CaPdGa2 (space group Cmcm) / r2SCAN / bulk modulus 68 GPa
Ba2V3RuAs4 (space group No. 12) / r2SCAN / volume 21.8 Å³ per atom
TaReRu2 (space group No. 225) / r2SCAN / density 15.50 g/cm³ / cohesive energy 6.89 eV/atom / states at Fermi level 1.26 per eV per atom
Ni2In3Sn (space group No. 42) / r2SCAN / density 8.73 g/cm³ / cohesive energy 3.42 eV/atom / states at Fermi level 0.47 per eV per atom
HfMnSi (space group No. 189) / r2SCAN / energy above competing phases 5 meV/atom / states at Fermi level 0.35 per eV per atom
Ti2BS (space group No. 164) / PBE / volume 13.6 Å³ per atom
S (space group No. 152) / PBE / formation energy 0.04 eV per atom [lab value: S (monoclinic, P21/c): formation enthalpy 0.3 kJ/mol (298 K, relative to rhombic S)]
Na2FeInO4 (space group No. 10) / r2SCAN+U / density 5.06 g/cm³ / energy above competing phases 26 meV/atom
CdAl2SeS3 (space group No. 7) / r2SCAN / electronic permittivity by r2SCAN 4.81
AgV2O2F5 (space group I4/mmm) / r2SCAN+rVV10 / volume 11.8 Å³ per atom
Cs2Rb2V3F10 (space group No. 139) / r2SCAN+U / density 4.64 g/cm³ / energy above competing phases 17 meV/atom
HfTiTaB6 (space group No. 194), pair: Ta Ti / PET-MAD, in a cluster expansion on structures that the potential relaxed and DFT didn't / disordering temperature by a learned potential's cluster expansion 158 K / temperature of full disorder by a learned potential's cluster expansion 181 K / share of antisites at 1000 K by a learned potential's cluster expansion 50 % / ordering energy by a learned potential's cluster expansion 4 meV per atom
Be16Al2Si2C11 (space group No. 164) / r2SCAN / density 2.66 g/cm³ / cohesive energy 5.46 eV/atom
Ba3W2O9 (space group No. 167) / r2SCAN+rVV10 / density 7.51 g/cm³ / cohesive energy 6.49 eV/atom
Rb2Te2 (space group P2/m) / r2SCAN+rVV10 / volume 38.7 Å³ per atom
PdSnF6 (space group Fm-3m) / r2SCAN / net magnetic moment 0.00 μB per atom